Simulation summary

Crystal & Space group & Case & Theory & Remark & Energy in BEEF-vdW above the mixture of its competing phases [meV per atom] \\
\hline
GaAlO3 & R-3 & compare: mixture & BEEF-vdW against the same mixture & - & 25 \\
RuSb & Pnma & compare: mixture & BEEF-vdW against the same mixture & - & 63 \\
NaLiLu2O4 & Pmma & compare: mixture & BEEF-vdW against the same mixture & - & 26 \\
Ta3Mo3BP2 & P-62m & compare: mixture & BEEF-vdW against the same mixture & - & -16 \\
Ba3Tb2O5I2 & P42/mnm & compare: mixture & BEEF-vdW against the same mixture & relaxed again to a c axis 7% longer than its try's & 33 \\
AgCoCl3 & R-3c & compare: mixture & BEEF-vdW against the same mixture & - & 47 \\
PdGeF8 & C2 & compare: mixture & BEEF-vdW against the same mixture & - & 72 \\
Hf3Ta2Ge3C & P63/mcm & compare: mixture & BEEF-vdW against the same mixture & - & -61 \\
CeMgF6 & Fm-3m & compare: mixture & BEEF-vdW against the same mixture & - & -16 \\
Ti5Be2B4 & Imm2 & compare: mixture & BEEF-vdW against the same mixture & - & 34 \\
CaTi2O4 & Cmcm & compare: mixture & BEEF-vdW against the same mixture & - & 28 \\
CsIF & I4/mmm & compare: mixture & BEEF-vdW against the same mixture & relaxed again to a volume 15% larger than its try's & -3 \\
Na3LiGe2O6 & C2/m & compare: mixture & BEEF-vdW against the same mixture & - & 70 \\
TiNbGa2 & I4/mmm & compare: mixture & BEEF-vdW against the same mixture & - & 31 \\
MoAl3 & C2/m & compare: mixture & BEEF-vdW against the same mixture & - & -6 \\
CsAcCdTe3 & Cmcm & compare: mixture & BEEF-vdW against the same mixture & - & -16 \\
LiCaYF6 & P3 & compare: mixture & BEEF-vdW against the same mixture & - & 57 \\
Bi3Al2Te3I2Br7 & Cm & compare: mixture & BEEF-vdW against the same mixture & relaxed again to a volume 9% larger than its try's & 5 \\
Li2Ca5B2N6 & P2/m & compare: mixture & BEEF-vdW against the same mixture & - & 46 \\
AgFe(CO3)2 & R-3 & compare: mixture & BEEF-vdW against the same mixture & - & 49 \\
CsCuH2 & C2/c & compare: mixture & BEEF-vdW against the same mixture & - & -6 \\
Y4MgSe3S4 & Cm & compare: mixture & BEEF-vdW against the same mixture & - & 31 \\